Computed values

HSE run on In₂Cu₄AgNi₅ [Cm] finished: average DOS within approximately ±0.4 eV of the Fermi level = 0.336 states/eV per atom
r²SCAN run on NbTiO₄ [C2/m] finished: average DOS within approximately ±0.4 eV of the Fermi level = 0.564 states/eV per atom
WC run on Bi₂Zr₃Sb [Cmcm] finished: average DOS within approximately ±0.4 eV of the Fermi level = 0.644 states/eV per atom
r²SCAN run on BiAgSb₂Te₄ [Pmmm] (remark: doubtful) finished: average DOS within approximately ±0.4 eV of the Fermi level = 0.467 states/eV per atom
HSE run on Sn₃CuAgAu₇ [Imm2], -2.4% uniaxial strain along [010] finished: average DOS within approximately ±0.4 eV of the Fermi level = 0.272 states/eV per atom
LDA run on IrTiHf₂O₈ [C2/m], -4.5% biaxial strain in the (001) plane finished: average DOS within approximately ±0.4 eV of the Fermi level = 0.447 states/eV per atom, near-E_F spin polarization = -14.15 %, largest atomic spin magnetic moment = 0.329 μ_B
LDA run on ZrW₃S₈ [P6̄m2] finished: average DOS within approximately ±0.4 eV of the Fermi level = 0.143 states/eV per atom, VRH shear modulus G = 38.35 GPa, modulus of elasticity (Hill average) = 96.51 GPa, elastic tensor component C11 = 210.3 GPa, elastic tensor component C12 = 73.12 GPa, elastic tensor component C13 = 14.13 GPa
rVV10 run on ZrW₃S₆Te₂ [Imm2], +2% uniaxial strain along [001] finished: average DOS within approximately ±0.4 eV of the Fermi level = 0.435 states/eV per atom, elastic strain energy = 3.726 meV/atom, applied uniaxial stress (σ > 0 for tension) = 2.772 GPa
GGA-PBEsol run on Al₈NbTi₃ [Cm], +2% uniaxial strain along [010] finished: average DOS within approximately ±0.4 eV of the Fermi level = 0.455 states/eV per atom, elastic strain energy = 2.998 meV/atom, applied uniaxial stress (σ > 0 for tension) = 3.239 GPa
r²SCAN run on Nb₂TaHfS₈ [C2/m] finished: average DOS within approximately ±0.4 eV of the Fermi level = 0.356 states/eV per atom
rVV10 run on Mo₃NbSe₅Te₃ [P3m1] finished: average DOS within approximately ±0.4 eV of the Fermi level = 0.261 states/eV per atom, near-E_F spin polarization = -4.55 %, largest atomic spin magnetic moment = 0.344 μ_B
r2SCAN+rVV10 run on WMo2O8 [P-3m1] finished: average DOS within approximately ±0.4 eV of the Fermi level = 0.271 states/eV per atom